DFT results

- La3Ni4Sn2 [C2/m]: r2SCAN mean Bader basin volume V_Bader of La 23.4 Å³, mean Bader basin volume V_Bader of Ni 17.5 Å³, mean Bader basin volume V_Bader of Sn 26.6 Å³
- Ta2Nb2Pd [I4/mmm]: r2SCAN mean Bader basin volume V_Bader of Ta 17.1 Å³, mean Bader basin volume V_Bader of Nb 16.7 Å³, mean Bader basin volume V_Bader of Pd 19.4 Å³
- BaCaMg2Sn2 [P-3m1]: r2SCAN mean Bader basin volume V_Bader of Ba 31.7 Å³, mean Bader basin volume V_Bader of Ca 15.5 Å³, mean Bader basin volume V_Bader of Mg 9.6 Å³, mean Bader basin volume V_Bader of Sn 57.6 Å³
- Na2HgMnBr6 [R3]: r2SCAN+U+rVV10 mean Bader basin volume V_Bader of Na 9.5 Å³, mean Bader basin volume V_Bader of Hg 21.6 Å³, mean Bader basin volume V_Bader of Mn 12.5 Å³, mean Bader basin volume V_Bader of Br 37.2 Å³
- Zn3V2O8 [C2/c]: r2SCAN mean Bader basin volume V_Bader of Zn 10.2 Å³, mean Bader basin volume V_Bader of V 7.4 Å³, mean Bader basin volume V_Bader of O 14.2 Å³
- Ba3Pd2Sb4 [C2/m]: r2SCAN+rVV10 mean Bader basin volume V_Bader of Ba 28.3 Å³, mean Bader basin volume V_Bader of Pd 27.2 Å³, mean Bader basin volume V_Bader of Sb 35.4 Å³
- CuC10N3H9Cl2 [C2]: r2SCAN+rVV10 mean Bader basin volume V_Bader of Cu 12.4 Å³, mean Bader basin volume V_Bader of C 9.8 Å³, mean Bader basin volume V_Bader of N 12.5 Å³, mean Bader basin volume V_Bader of H 5.8 Å³, mean Bader basin volume V_Bader of Cl 33.0 Å³
- C13H13CuKN2O3S [P-1]: r2SCAN+rVV10 mean Bader basin volume V_Bader of K 20.8 Å³, mean Bader basin volume V_Bader of Cu 10.9 Å³, mean Bader basin volume V_Bader of C 9.3 Å³, mean Bader basin volume V_Bader of O 16.3 Å³, mean Bader basin volume V_Bader of N 14.2 Å³, mean Bader basin volume V_Bader of H 6.5 Å³
- ZrNiSi [Pnma]: r2SCAN mean Bader basin volume V_Bader of Zr 13.6 Å³, mean Bader basin volume V_Bader of Ni 13.8 Å³, mean Bader basin volume V_Bader of Si 17.1 Å³
- Y4N3S [P6_3/mmc]: r2SCAN mean Bader basin volume V_Bader of Y 13.7 Å³, mean Bader basin volume V_Bader of N 16.7 Å³, mean Bader basin volume V_Bader of S 24.9 Å³
- Mg2Ti [P-3m1]: r2SCAN mean Bader basin volume V_Bader of Mg 13.9 Å³, mean Bader basin volume V_Bader of Ti 23.4 Å³
- VRh5 [Cmmm]: r2SCAN mean Bader basin volume V_Bader of V 8.9 Å³, mean Bader basin volume V_Bader of Rh 14.5 Å³
- epsilon-NbN [P63/mmc]: r2SCAN mean Bader basin volume V_Bader of Nb 11.1 Å³, mean Bader basin volume V_Bader of N 10.6 Å³
- V3Mo2B6 [Cmmm]: r2SCAN mean Bader basin volume V_Bader of V 8.5 Å³, mean Bader basin volume V_Bader of Mo 12.9 Å³, mean Bader basin volume V_Bader of B 8.2 Å³
- CuMnO3F [C2/m]: r2SCAN+U mean Bader basin volume V_Bader of Cu 7.7 Å³, mean Bader basin volume V_Bader of Mn 6.8 Å³, mean Bader basin volume V_Bader of O 10.8 Å³, mean Bader basin volume V_Bader of F 10.3 Å³
- RhPtGa3 [Immm]: r2SCAN mean Bader basin volume V_Bader of Rh 18.1 Å³, mean Bader basin volume V_Bader of Pt 21.2 Å³, mean Bader basin volume V_Bader of Ga 13.0 Å³
- Na3Bi2UTe6 [C2/m]: r2SCAN+rVV10 mean Bader basin volume V_Bader of Na 10.3 Å³, mean Bader basin volume V_Bader of Bi 26.3 Å³, mean Bader basin volume V_Bader of U 24.6 Å³, mean Bader basin volume V_Bader of Te 47.2 Å³
- Sr2Au4Zn3Si [P-4m2]: r2SCAN mean Bader basin volume V_Bader of Sr 18.8 Å³, mean Bader basin volume V_Bader of Au 26.9 Å³, mean Bader basin volume V_Bader of Zn 15.3 Å³, mean Bader basin volume V_Bader of Si 17.7 Å³
- Ca2Cu3ZnSi4 [P-4m2]: r2SCAN mean Bader basin volume V_Bader of Ca 12.9 Å³, mean Bader basin volume V_Bader of Cu 15.6 Å³, mean Bader basin volume V_Bader of Zn 14.7 Å³, mean Bader basin volume V_Bader of Si 18.8 Å³
- MnPd6Pt2 [C2/m]: r2SCAN mean Bader basin volume V_Bader of Mn 10.2 Å³, mean Bader basin volume V_Bader of Pd 14.9 Å³, mean Bader basin volume V_Bader of Pt 17.5 Å³
- Cu3InCr8S16 [R3m]: r2SCAN mean Bader basin volume V_Bader of Cu 13.8 Å³, mean Bader basin volume V_Bader of In 17.9 Å³, mean Bader basin volume V_Bader of Cr 9.6 Å³, mean Bader basin volume V_Bader of S 22.5 Å³
- GaTa2V2Se8 [Imm2]: r2SCAN mean Bader basin volume V_Bader of Ga 15.1 Å³, mean Bader basin volume V_Bader of Ta 14.0 Å³, mean Bader basin volume V_Bader of V 11.0 Å³, mean Bader basin volume V_Bader of Se 27.4 Å³
- LaMg8 [I4/mmm]: r2SCAN mean Bader basin volume V_Bader of La 32.1 Å³, mean Bader basin volume V_Bader of Mg 23.9 Å³
- La2MgGa [Cmcm]: r2SCAN mean Bader basin volume V_Bader of La 28.3 Å³, mean Bader basin volume V_Bader of Mg 17.4 Å³, mean Bader basin volume V_Bader of Ga 37.8 Å³
- Na2Cu2CrTe4 [C2/m]: r2SCAN mean Bader basin volume V_Bader of Na 10.4 Å³, mean Bader basin volume V_Bader of Cu 14.8 Å³, mean Bader basin volume V_Bader of Cr 12.5 Å³, mean Bader basin volume V_Bader of Te 39.6 Å³
- Mn2Si(P2O7)2 [C2/c]: r2SCAN+U mean Bader basin volume V_Bader of Mn 10.2 Å³, mean Bader basin volume V_Bader of Si 2.7 Å³, mean Bader basin volume V_Bader of P 2.8 Å³, mean Bader basin volume V_Bader of O 16.1 Å³
- BaI3 [P-1]: r2SCAN+rVV10 mean Bader basin volume V_Bader of Ba 29.2 Å³, mean Bader basin volume V_Bader of I 50.3 Å³
- Cu2Au2In [C2/m]: r2SCAN mean Bader basin volume V_Bader of Cu 12.4 Å³, mean Bader basin volume V_Bader of Au 19.6 Å³, mean Bader basin volume V_Bader of In 15.5 Å³
- K3Be2PaO6 [P-3m1]: r2SCAN mean Bader basin volume V_Bader of K 20.6 Å³, mean Bader basin volume V_Bader of Be 1.7 Å³, mean Bader basin volume V_Bader of Pa 15.5 Å³, mean Bader basin volume V_Bader of O 18.2 Å³
- NaSr3BiO6 [R-3c]: r2SCAN mean Bader basin volume V_Bader of Na 8.3 Å³, mean Bader basin volume V_Bader of Sr 17.1 Å³, mean Bader basin volume V_Bader of Bi 12.1 Å³, mean Bader basin volume V_Bader of O 16.1 Å³
- V5Mo4Fe [P4/mmm]: r2SCAN mean Bader basin volume V_Bader of V 10.8 Å³, mean Bader basin volume V_Bader of Mo 17.7 Å³, mean Bader basin volume V_Bader of Fe 15.2 Å³
- HfP2Se6 [R3]: r2SCAN+rVV10 mean Bader basin volume V_Bader of Hf 13.7 Å³, mean Bader basin volume V_Bader of P 14.9 Å³, mean Bader basin volume V_Bader of Se 33.0 Å³